DFT results

Ta3CoB5 [No. 38]; r2SCAN; minimal coincident interface area (MCIA) with ZnO(0001) at 2% tolerance: 91 Å²; ε_misfit on ZnO(0001) (best simple lattice match): 3.2 %